Crystal  Space group  Method  Reflectance at a wavelength of 450 nm [%]  Reflectance at a wavelength of 550 nm [%]  Reflectance at a wavelength of 633 nm [%]  Reflectance at a wavelength of 650 nm [%]
Ba2Pd3Ga  Cmcm  r²SCAN  43  50  47  48
tetragonal Y<sub>2</sub>ScMgO  P4/mmm  r²SCAN  50  53  51  50